Computed values

Crystal; Symmetry; System; Theory; Density of states N(E) averaged over approximately EF ± 0.4 eV [states/eV per atom]
InAuNiRh; #216; point defect Ga_Au, 1-in-8 replacement; r2SCAN+rVV10; 0.487
Sn3Pd12W; #123; neutral point defect Va_Pd (site 3 of 5), simulation box of 32 atoms; r2SCAN+D3(BJ)-ATM; 0.499